Compound & Case & Theory & Remark & Result \\
\hline
amorphous InGaZnO$_{4}$ surface at a coverage of 6.9 OH per nm² & C atom (bonded to 2 H, O and C) of intact adsorbed EtOH, surface coverage 0.86 nm⁻² & r2SCAN ΔSCF on r2SCAN+rVV10 geometries & its lab check passed, but had no case like this; one small patch, and a learned potential made the glass; the surface is metastable, as it has a lower form & C 1s BE (vs. E$_{vac}$ of the adsorbate-free surface, one-point calibration to experiment) 291.14 eV \\
OH-terminated amorphous SiO$_{2}$ (4.1 OH/nm²) & reaction O-SiH2(NEt2)* → O-SiH2(NHEt)* + CH2=CH2 (alkene elimination; following O-H* + SiH2(NEt2)2 → O-SiH2(NEt2)* + HNEt2; the grafted Si is bonded to one O of the surface), lateral cell area of 1.45 nm² & r2SCAN+rVV10 & one patch of a glass that a learned potential made & r(O-H), bond formed, in the product geometry 1.02 angstrom; r(N-H), bond formed, in the product geometry 1.02 angstrom \\
ruthenium (0001) with 100% of its fcc hollows filled by adsorbed H & (dimethylamino)trimethylsilane adsorbed, 10 Pa gas pressure, 1.01 nm² cell & transition-state theory on r2SCAN+rVV10 & not checked against measurements; another reaction may be faster & log10(equilibrium coverage) of the molecularly adsorbed species at 250 °C, as a fraction of sites and with reactions neglected -6.7 \\